Computed values

Calculations on a wurtzite AlN(0001) thin-film capacitor with its top and bottom Pt(111) electrodes shorted together (8 cation planes thick, fcc Pt strained to fit the film, abrupt single-domain model, with 1 N removed and 1 O added for each outermost cation at its top interface, polarized away from the top interface) with RPBE on r2SCAN+rVV10 geometries (remark: not checked against measurements; an electrode reconstructed; an electrode reconstructed in the reference capacitor; includes any change in the interface's reconstruction) yield an energy change from the stoichiometric interface (relative to N2 and O2 at 0 K, uncorrected) of -3.21 eV per N replaced. Calculations on a wurtzite Al0.67Sc0.33N(0001) thin-film capacitor with its top and bottom Mo(110) electrodes shorted together (8 cation planes thick, ordered alloy with zigzag chains of the rarer cation, bcc Mo strained to fit the film, abrupt single-domain model, with 1 N removed and 1 O added for each outermost cation at its top interface, polarized toward the top interface) with LDA on r2SCAN+rVV10 geometries (remark: not checked against measurements; includes any change in the interface's reconstruction) yield an energy change from the stoichiometric interface (relative to N2 and O2 at 0 K, uncorrected) of -2.77 eV per N replaced.